Computed values

Formula & System & Functional & Remark & Surface-normal component of the infrared intensity per cell [km/mol] \\
\hline
α-cristobalite SiO2(101) with 4.9 single silanols per nm² & band of the Si-O stretch of O bonded to Si and Y (the higher in wavenumber of 2 such; one mode per cell) at the reacting site after the step Y-O-H* + HfCl4 → Y-O-HfCl3* + HCl (earlier: YCp3 binds at O-H and loses Cp as CpH, then H2O replaces the grafted group's Cp with OH, releasing CpH (twice)), 1.6 nm² cell & DFT-PBEsol & not checked against measurements; another conformer than in r2SCAN+rVV10; one OH had gained or lost an atom beforehand, which the equation doesn't show; the product may have lower forms & 300 \\